Simulation summary

crystal & system & method & remark & result \\
\hline
the reaction Rh(EtCp)(chd)* → Rh(cyclo[C(CHCH3)CHCHCHCH])(chd)* + H* on Rh(211) precovered with 1.1 (EtCp) per nm² & 1.78 nm² cell, chd: 1,3-cyclohexadiene & optB88-vdW//rev-vdW-DF2 & the same calculation in rev-vdW-DF2 missed its lab check on clean surfaces' barriers; DFT didn't follow the whole path & TS energy vs. gas-phase reactant -2.54 eV \\
dissociation of adsorbed CH₃OH into adsorbed CH₃O and H on CO-precovered Ir(211) (9.1 CO per nm²) & 1.09 nm² cell & r2SCAN+rVV10//rev-vdW-DF2 & the same calculation in rev-vdW-DF2 missed its lab check on clean surfaces' barriers; any barrier to entering the layer is left out & TS energy vs. gas-phase reactant 0.00 eV \\
reaction Ru(cymene)(tmm)* → Ru(tmm)* + cymene* on Ru(0001) precovered with 3.8 NH per nm² & 1.59 nm² cell, cymene: p-cymene, tmm: trimethylenemethane & optB88-vdW//rev-vdW-DF2 & the same calculation in rev-vdW-DF2 missed its lab check on clean surfaces' barriers; the path may rise further; any barrier to entering the layer is left out; only an estimate, as no saddle converged & TS energy vs. gas-phase reactant 0.23 eV \\
decomposition of surface-bound CH₃CH₂OH to surface-bound CH₃CHOH and H on Mo(110) with 5.3 coadsorbed I atoms per nm² & 1.12 nm² cell & optB88-vdW//rev-vdW-DF2 & the same calculation in rev-vdW-DF2 missed its lab check on clean surfaces' barriers; the barrier may be too high, as the path starts above the reactants' lowest state & TS energy vs. gas-phase reactant 0.43 eV; coverage-induced shift of the transition-state energy from its clean-surface value, both relative to the gas phase 0.66 eV \\